First-principles data

[mBEEF] Au3Cu (Pm-3m), +2% biaxial strain in the (110) plane, other dimensions held: total energy per atom referenced to zero strain = 9.765 meV atom⁻¹, ⟨σ_∥⟩ (tension positive) = 6.430 GPa
[PET-MAD-S 1.6 (machine-learned potential)] monoclinic Cu2SiS3 (Cc, no. 9), under uniaxial strain of +3.6% in the [001] direction: total energy per atom referenced to zero strain = 6.887 meV atom⁻¹, uniaxial normal stress (compression negative) = 3.562 GPa
[MACE-MPA-0+D3(BJ) (machine-learned potential)] gallium monosulfide (GaS) (R-3m, no. 166), -3% strain along the [11-20] axis, no transverse cell relaxation: total energy per atom referenced to zero strain = 7.447 meV atom⁻¹, uniaxial normal stress (compression negative) = -3.739 GPa
[r²SCAN+rVV10] PtRbO6Cl (P312, no. 149), under uniaxial strain of +1% in the [0001] direction: total energy per atom referenced to zero strain = 0.307 meV atom⁻¹, uniaxial normal stress (compression negative) = 0.689 GPa
[r2SCAN meta-GGA] chalcopyrite CuBS2, (110) in-plane biaxial strain of +1%: total energy per atom referenced to zero strain = 2.252 meV atom⁻¹, ⟨σ_∥⟩ (tension positive) = 2.537 GPa
[PET-MAD-S 1.6+D3(BJ) (machine-learned potential)] α-mercury(II) sulfide, (11-20) in-plane biaxial strain of +0.8%: total energy per atom referenced to zero strain = 0.529 meV atom⁻¹, ⟨σ_∥⟩ (tension positive) = 0.429 GPa
[r2SCAN meta-GGA] B2AsN (P-4m2, no. 115), (001) in-plane biaxial strain of +1.5%: total energy per atom referenced to zero strain = 5.855 meV atom⁻¹, ⟨σ_∥⟩ (tension positive) = 6.394 GPa
[PET-MAD-S 1.6 (machine-learned potential)] strontium orthogermanate (Sr2GeO4) (I4/mmm, no. 139), (001) in-plane biaxial strain of +1.5%: total energy per atom referenced to zero strain = 3.768 meV atom⁻¹, ⟨σ_∥⟩ (tension positive) = 3.013 GPa
[DFT-LDA] AlP (P42/mnm), -3% biaxial strain in the (100) plane: total energy per atom referenced to zero strain = 10.44 meV atom⁻¹, ⟨σ_∥⟩ (tension positive) = -2.595 GPa
[MACE-MPA-0 (machine-learned potential)] GaInZn4O7 (P6_3/mmc, no. 194), (0001) in-plane biaxial strain of -2.4%: total energy per atom referenced to zero strain = 11.26 meV atom⁻¹, ⟨σ_∥⟩ (tension positive) = -6.374 GPa
[SevenNet-l3i5 (machine-learned potential)] Ga2Cu2Se3Te (C2, no. 5), under +2.4% shear between [100] and [010]: total energy per atom referenced to zero strain = 1.319 meV atom⁻¹, shearing stress = 0.737 GPa
[MACE-MPA-0 (machine-learned potential)] SnAl2MgO6 (R3, no. 146), (0001)-plane biaxial strain: +1.5%, cell clamped out of plane: total energy per atom referenced to zero strain = 6.468 meV atom⁻¹, ⟨σ_∥⟩ (tension positive) = 6.659 GPa
[r²SCAN+D3(BJ)] zinc silicon nitride (ZnSiN2) (R3m, no. 160), (10-10) in-plane biaxial strain of -1%: total energy per atom referenced to zero strain = 2.646 meV atom⁻¹, ⟨σ_∥⟩ (tension positive) = -4.013 GPa
[PET-OMAD-S (machine-learned potential)] Be3HgTe4 (P-43m), +3% biaxial strain in the (110) plane: total energy per atom referenced to zero strain = 14.20 meV atom⁻¹, ⟨σ_∥⟩ (tension positive) = 2.958 GPa
[DFT (PBEsol)] Al4P3As (P-4m2, no. 115), (001)-plane biaxial strain: +2%, cell clamped out of plane: total energy per atom referenced to zero strain = 9.346 meV atom⁻¹, ⟨σ_∥⟩ (tension positive) = 3.428 GPa
[DFT (PBEsol)] InGa2N3 (Imm2), -1% biaxial strain in the (100) plane: total energy per atom referenced to zero strain = 3.150 meV atom⁻¹, ⟨σ_∥⟩ (tension positive) = -3.581 GPa